r²SCAN+rVV10 predicts that Ba2Bi3 (P4/mbm) has an electronic density of states N(E_F) with SO coupling of 0.88 per eV per atom. r²SCAN+rVV10 gives K2CeHfS4 (P2/m, no. 10) an electronic density of states N(E_F) with SO coupling of 0.39 per eV per atom. r²SCAN gives Zr5Sn (Cmmm, no. 65) an electronic density of states N(E_F) with SO coupling of 0.86 per eV per atom. r²SCAN predicts that NbCrPt6 (P4/mmm, no. 123) has an electronic density of states N(E_F) with SO coupling of 0.67 per eV per atom and a cohesive energy with SOC of 5.61 eV per atom. r²SCAN+rVV10 predicts that Ba2CuSb3 (Fmmm, no. 69) has an electronic density of states N(E_F) with SO coupling of 0.31 per eV per atom. r²SCAN gives Ti4CoAu (P4/mmm, no. 123) an electronic density of states N(E_F) with SO coupling of 0.55 per eV per atom. r²SCAN gives Ni2PtSb (P4/mmm, no. 123) an electronic density of states N(E_F) with SO coupling of 0.51 per eV per atom. r²SCAN predicts that MnFeCo2Ir2Ga2 (P-4m2, no. 115) has an electronic density of states N(E_F) with SO coupling of 0.30 per eV per atom. r²SCAN gives Ca3Ir6P5 (Pmmn) an electronic density of states N(E_F) with SO coupling of 0.32 per eV per atom and a cohesive energy with SOC of 5.28 eV per atom. r²SCAN predicts that UAu2 (P6/mmm, no. 191) has an electronic density of states N(E_F) with SO coupling of 0.45 per eV per atom. r²SCAN predicts that Ti3RhIr2Ga3 (P-62m) has an electronic density of states N(E_F) with SO coupling of 0.15 per eV per atom. r²SCAN+rVV10 gives In4BiTe2 (C2/m, no. 12) an electronic density of states N(E_F) with SO coupling of 0.31 per eV per atom.